Simulation summary

According to r²SCAN, hexagonal MnCsBr3 (No. 194) (remark: not the ground state) has a bulk modulus of 15 GPa.
According to LDA, orthorhombic NiCaSi2 (001) (No. 63) (3.9 Å film) (remark: doubtful: it includes the strain energy of another functional's geometry) has a surface energy of 1.60 J/m2.
At the r2SCAN+rVV10 level, CoNiAl6 (R3m) shows a net magnetic moment of 0.25 μB/atom.
At the HISS level, an Au-on-Cu substitution (AuCu) (site 2 of 3) in tetragonal Zn4Cu3Ti (No. 123) (1 in 12) (remark: doubtful: the cells may be in different spin or electronic states, so their differences needn't come from the stated change) shows a density of states within about 0.4 eV of the Fermi level of 0.335 states/eV per atom.
At the MS-PBEl level, the (0001) surface of ScPd2In2 (P-3m1) (5.5 Å film) shows a surface energy of 0.96 J/m2.
At the r²SCAN level, Pt substituting for Fe in FeNi6Ge (P4/mmm) (1 in 4) shows a density of states within about 0.4 eV of the Fermi level of 0.715 states/eV per atom, a spin polarisation near the Fermi level of -48.97 %, a net spin moment of the cell of 22.09 μB and a largest spin moment on one atom of 3.261 μB.
At the HSE06 level, a neutral Mn-site vacancy (VMn) in monoclinic Ni4Fe3Mn (No. 10) (32-atom cell) shows a density of states within about 0.4 eV of the Fermi level of 0.359 states/eV per atom, a spin polarisation near the Fermi level of -39.51 %, a net spin moment of the cell of 58.29 μB and a largest spin moment on one atom of 3.893 μB.
According to r²SCAN, CuI2Br (P21/m) has a lattice constant a of 4.120 Å, a lattice constant b of 12.12 Å, a lattice constant c of 5.379 Å, a density of 5.044 g/cm³, a mean distance to the nearest neighbour of 2.505 Å and a β of the conventional cell of 103.2 °.